First-principles data

compound	symmetry	system	theory	remark	IP [eV]	observed
ScAsS (100) surface	P4/nmm, no. 129	d_slab = 10.9 Å	DFT-LDA	-	5.2	-
PtLa2N2 (110) surface	I4/mmm, no. 139	d_slab = 10.5 Å	HSE12+SOC	-	3.2	-
α-V2O5	Pmmn	(100) surface, 3.5 Å film	DFT (r2SCAN)	-	8.0	-
In2AsSb (110) surface	I-42d, no. 122	d_slab = 8.9 Å	MS-B86bl	-	4.7	-
InSbSSe2	P3m1, no. 156	isolated sheet, 2-layer-thick film	HSE06+D3(BJ)	doubtful	5.0	-
AgCsTeS3 (001) surface	P2_1/c, no. 14	d_slab = 4.1 Å	DFT (PBEsol)	-	4.3	-
BiSeI (010) surface	Pnma, no. 62	d_slab = 6.3 Å	DFT (r2SCAN)	-	5.8	BiSeI (Pnma): ionisation energy 6.3 eV (approximate, BiOI contamination on sample surface)
Y2S3	Pnma	(010) surface, 7.7 Å film	DFT (r2SCAN)	-	6.1	-
Pt2SSe3	P2_1/m, no. 11	isolated sheet, 2-layer-thick film	HSE06+D3(BJ)	doubtful: this k-mesh is coarse for a metal	5.6	-
BiInTe2 (11-20) surface	R-3m, no. 166	d_slab = 4.5 Å	DFT (r2SCAN)	-	4.6	-
RbClF	I4/mmm	(110) surface, 8.4 Å film	hybrid DFT (HSE06)	-	7.3	-
Pb3SSe2 (11-20) surface	P-3m1, no. 164	d_slab = 8.5 Å	DFT (PBEsol)	-	4.6	-
Ag2SO3	P21/c	(001) surface, 9.4 Å film	DFT (r2SCAN)	-	6.2	-
In2SnMoO8	Cmmm	(010) surface, 10.4 Å film	SCAN+rVV10	-	7.3	-
CrAsTe (100) surface	Pca2_1, no. 29	d_slab = 12.6 Å	TPSS	-	4.9	-
Sn2BaTe3 (010) surface	P-1, no. 2	d_slab = 20.9 Å	HSE12s	-	5.5	-